First-principles data

Bi4O3(BO3)2 [P21/c] by HSE06 -> calculated lowest direct bandgap 4.00 eV, calculated energy gap including spin-orbit interaction 3.53 eV, calculated minimum vertical band gap in the presence of SOC 3.53 eV; vs measured: band gap = 3.02 eV
TiBa2S4 [P21/c, No. 14] by r2SCAN+rVV10 -> calculated lowest direct bandgap 2.53 eV
Tl5LiBr6 [C2/m, No. 12] by r2SCAN+rVV10 -> calculated lowest direct bandgap 2.65 eV, calculated energy gap including spin-orbit interaction 2.39 eV
SrLa2Fe2O7 [I4mm] by HSE06 -> calculated lowest direct bandgap 3.70 eV
HfPm2Rb2Te6 [C2/m, No. 12] by HSE06 (remark: 4f levels left out) -> calculated lowest direct bandgap 2.14 eV, calculated energy gap including spin-orbit interaction 1.20 eV, calculated minimum vertical band gap in the presence of SOC 1.77 eV
Mn2Ca3O6 [I4/mmm, No. 139] by HSE06 -> calculated lowest direct bandgap 2.81 eV
RbH3S2 [P-1, No. 2] by HSE06 -> calculated lowest direct bandgap 4.77 eV, calculated energy gap including spin-orbit interaction 4.73 eV
N2H4·H2O [P3121, No. 152] by HSE06 -> calculated lowest direct bandgap 6.46 eV, calculated energy gap including spin-orbit interaction 6.40 eV
V2TiSrO8 [P-3m1, No. 164] by HSE06 -> calculated lowest direct bandgap 3.76 eV, calculated energy gap including spin-orbit interaction 3.75 eV
C14H14N4O4 [P-1, No. 2] by r2SCAN+rVV10 -> calculated lowest direct bandgap 1.95 eV
KTi2V3O12 [R-3c] by HSE06 -> calculated lowest direct bandgap 3.74 eV, calculated energy gap including spin-orbit interaction 3.55 eV
CuHgUI6 [C2] by HSE06 -> calculated lowest direct bandgap 0.35 eV
AlK2RbP2 [Ibam, No. 72] by r2SCAN+rVV10 -> calculated lowest direct bandgap 0.97 eV
SeF [P1, No. 1] by HSE06 -> calculated lowest direct bandgap 2.57 eV, calculated energy gap including spin-orbit interaction 2.24 eV
BiGaRh2Nb2 [I-42d, No. 122] by HSE06 -> calculated lowest direct bandgap 1.06 eV, calculated energy gap including spin-orbit interaction 1.02 eV, calculated minimum vertical band gap in the presence of SOC 1.02 eV
C3H10HgI3N [P21/c, No. 14] by HSE06 -> calculated lowest direct bandgap 3.12 eV, calculated energy gap including spin-orbit interaction 2.86 eV, calculated minimum vertical band gap in the presence of SOC 2.86 eV